First-principles data

At the rev-vdW-DF2 level, CF$_{3}$C(O)CC(CF$_{3}$)O on the (100) surface of rhodium shows a shortest O–Rh bond length between adsorbate and surface of 2.09 angstrom, a shortest C–Rh bond length between adsorbate and surface of 2.01 angstrom, a d(O–C) in the adsorbate of 1.35 angstrom, a longest intra-adsorbate C-C bond length of 1.53 angstrom and a d(C–F) in the adsorbate of 1.35 angstrom.